At the LDA level, the (11-20) face of trigonal KNaPH (P3m1) (12.4 Å film) (remark: doubtful: it includes the strain energy of another functional's geometry) shows a surface energy σ of 0.4 J m-2. At the optB88-vdW level, orthorhombic ZrNbSi4 (F222) shows a DOS near EF (about ±0.4 eV) of 0.261 states/eV per atom. At the GGA-PBEsol level, cubic Nb8Mn5Fe3 (Pm-3m) shows a second-order elastic constant C44 of 63.17 GPa, a highest zone-center phonon frequency of the computed cell of 279.6 cm^-1, a highest spin moment of any atom of 1.008 μ_B, a ΔE_mix vs. Pm-3m NbMn and Pm-3m NbFe of 9.552 meV atom⁻¹, a Poisson's ratio νH in the Hill approximation of 0.346 and an isotropic aggregate VP of 6.152 km s⁻¹. At the r²SCAN level, tetragonal BaGeN2 (I-42d) shows a lowest photon energy hν with α ≥ 10 μm⁻¹ of 3.624 eV, a R at 589 nm of 19.25 %, an optical constant n at 589 nm of 2.564, an extinction coefficient at 589 nm of 0.000, an optical constant n at 193 nm of 2.341 and an extinction coefficient at 193 nm of 1.392. At the r²SCAN level, tetragonal Ag5ZnSb (P4/mmm) shows an enthalpy of formation of 0.1 eV atom⁻¹. According to HSE, trigonal La3NiIn5 (P31m) has a DOS near EF (about ±0.4 eV) of 0.382 states/eV per atom. According to N12-SX, the (010) face of triclinic Na3LiWO5 (P-1) (11.4 Å film) has a theoretical lowest direct bandgap of 4.229 eV. At the SCAN+rVV10 level, the (100) face of tetragonal ordered CdS0.4Se0.6 (I-4m2) (8.5 Å film) (remark: doubtful: it includes the strain energy of another functional's geometry) shows a surface energy σ of 0.5 J m-2. According to optB88-vdW, neutral Y on the Mg site (YMg) in hexagonal MgY2N (P63/mmc) (32-atom cell) has a DOS near EF (about ±0.4 eV) of 0.872 states/eV per atom. When undoped GeS2 (phase not stated) is measured, the band gap is 3.4 eV. At the HSE06+D3(BJ) level, Se substituting for Ge in GeS2 (P42/nmc) (1 in 8) shows a theoretical widest gap in the density of states around EF of 1.927 eV and a theoretical gap between the highest occupied and lowest unoccupied levels of 1.927 eV. According to HISS, the (100) face of orthorhombic Na2PdSe2 (Cmc21) (7.4 Å film) has an EA of 3.0 eV. According to GGA-PBEsol, Ni2Cu2Al3 (R3m) (remark: without LO-TO splitting) has a maximum zone-center phonon frequency (no LO-TO splitting) of 372 cm^-1.